| compound | symmetry | system | method | remark | ΔE_f [eV] |
|---|---|---|---|---|---|
| rhombohedral InGa2AlO6 | R3 | V_In× center, 40 atoms per supercell, pure elements as reference | PET-OMat-S (machine-learned potential) | - | 7.34 |
| rhombohedral Zr3Si3N8 | R3 | V_N× center (next to 3 Si), 28 atoms per supercell, pure elements as reference | r2SCAN | - | 5.10 |
| tetragonal CsAgO | I4/mmm | Cs_Ag× center, 36 atoms per supercell, pure elements as reference | PBE | - | -0.23 |
| monoclinic GaAl3As4 | P2/m | Al_Ga× center, 32 atoms per supercell, pure elements as reference | PET-MAD-S 1.6 (machine-learned potential) | - | -0.65 |
| Ni3IrSi4 | Pm | neutral Ir-on-Ni antisite (site 3 of 3), 32-atom cell, from the pure elements | PBEsol | - | -0.40 |
| monoclinic In3GaN4 | Pm | In_Ga× center, 32 atoms per supercell, pure elements as reference | MACE-MPA-0 (machine-learned potential) | - | 0.89 |
| Al5BN4P2 | P3m1 | neutral B interstitial, 36-atom cell, from the pure elements | PET-OMat-S (machine-learned potential) | - | 1.22 |
| orthorhombic NaCdSb | Pnma | V_Na× center, 24 atoms per supercell, pure elements as reference | optB88-vdW | doubtful: it includes the strain energy of another functional's geometry | 1.38 |
| rhombohedral AgBiAsI | R3m | I_Bi× center, 28 atoms per supercell, pure elements as reference | PBE | - | 0.54 |
| GeSe2 | - | V_Se× center in a sheet, 36-atom supercell, Ge-rich conditions | SevenNet-l3i5 (machine-learned potential) | - | -0.19 |
| β-BiI | C2/m | I_Bi× center (3-fold site), 24-atom supercell, Bi-rich conditions | vdW-DF | doubtful: it includes the strain energy of another functional's geometry | 1.51 |
| orthorhombic TiNbO4 | Pmma | Ti_Nb× center, 24 atoms per supercell, pure elements as reference | PBEsol | - | -2.11 |
| Pb2HfTiO6 | P4mm | neutral O vacancy (next to 1 Hf and 1 Ti), 30-atom cell, from the pure elements | LDA | doubtful: it includes the strain energy of another functional's geometry | 5.68 |
| trigonal Cd2SSe | P3m1 | V_S× center (site 1 of 2), 32 atoms per supercell, pure elements as reference | revPBE | doubtful: it includes the strain energy of another functional's geometry | 2.66 |
| cubic Al3GaN4 | Pm-3m | Al_Ga× center, 32 atoms per supercell, pure elements as reference | LDA | doubtful: it includes the strain energy of another functional's geometry | -2.67 |
| tetragonal WMoGeSi3 | P4mm | Si_Ge× center, 24 atoms per supercell, pure elements as reference | LDA | - | -0.60 |